DFT results

Within r²SCAN+rVV10//rev-vdW-DF2, the reaction MoO(acac)2(OH)* + H* → MoO(acac)2* + H2O* on Mo(110) (acac: acetylacetonate) (remark: this method puts whole depositions too far uphill) is found to have an energy change of the surface reaction, each species adsorbed on its own of 0.89 eV.
A Zn atom (neighbours O at 1.94, 1.97, 1.98 and 2.07 Å; nearest metal Zn at 2.77 Å; 4.98 Å from the defect) at an O vacancy (charge +1; the missing O was bonded to 1 Ga and 2 Zn; nearest metals Ga at 1.9 Å, Zn at 2.1 Å, Zn at 2.5 Å, Zn at 3.2 Å and Ga at 3.3 Å) in amorphous 1:1:2 indium-gallium-zinc oxide was studied in HSE06 on r²SCAN geometries (remark: a learned potential made the glass; this form is never the stable one in HSE06), where its s-orbital spin population in the atom's PAW sphere equals 0.002 electrons, its p component of the local spin magnetization in the PAW sphere equals 0.002 electrons and its on-site d spin population (PAW sphere) equals 0.002 electrons.
gaseous Zn(NMe2) (name: (dimethylamido)zinc) was studied in binary-encounter-Bethe (BEB) theory on Hartree-Fock orbitals with an ωB97M-V threshold (remark: not checked against measurements), where its total EI cross section (50 eV) equals 10.5 Å², its total EI cross section (70 eV) equals 11.0 Å², its total EI cross section (100 eV) equals 10.8 Å², its total EI cross section (200 eV) equals 8.84 Å², its total EI cross section (500 eV) equals 5.48 Å² and its total EI cross section (1000 eV) equals 3.44 Å².
In-doped tetragonal (P42/nmc) ZrO2 with In on 12.5% of cation sites and compensating vacancies on 3.12% of O sites (cell and ions relaxed to zero stress, single Zr28In4O62 SQS cell) was studied in LDA (remark: not checked against measurements), where its smallest of the three pseudocubic lattice parameters equals 5.041 Å, its median of the three pseudocubic lattice parameters equals 5.049 Å and its maximum pseudocubic lattice parameter equals 5.104 Å.
Within r²SCAN+rVV10 on rescaled rev-vdW-DF2 geometries, Ru_Mo defect 1.2 Å beneath the Si-terminated hexagonal MoSi2(10-11) surface (remark: the same calculation in rev-vdW-DF2 missed its lab check on pure metals) is found to have a reaction energy ΔE for host + Ru(s) → Ru-substituted host + Mo(s) of -0.42 eV and an E_segr from a like site at 4.6 Å depth to this site (negative if exothermic) of -0.56 eV.
surface-bound SiF on the (110) facet of tungsten (supercell area of 1.14 nm²) was studied in RPBE//rev-vdW-DF2 (remark: a forced packing, past saturation), where its ΔEf per adsorbate at θ = 14.1 nm⁻² (ref. HF(g), SiH4(g), H2(g)) equals -1.35 eV.
One Kr atom in HfO2 (amorphous) (at the minimum-energy site of one simulation cell, centre 0.72 Å from the closest atom of the guest-free glass, closest contact Kr···O = 2.62 Å) was studied in rev-vdW-DF2 on r²SCAN+rVV10 geometries (remark: not checked against measurements; a learned potential made the glass; bonds of the glass change), where its solution energy E_sol (gas-phase reference, negative = bound) equals 2.23 eV.
The reaction H2(g) → H* + H* (dissociative adsorption) at two atoms of one trimer (bare As and bare As) on bare GaAs(111)B-(2×2) (1.66 nm² supercell) was studied in HSE06-D3(BJ)//r²SCAN+rVV10 (remark: r2SCAN+rVV10 missed its lab check on barriers), where its activation energy from the adsorbed state equals 2.12 eV, its ΔE‡ measured from the infinitely separated reactants equals 2.04 eV and its activation energy for the back reaction equals 1.96 eV.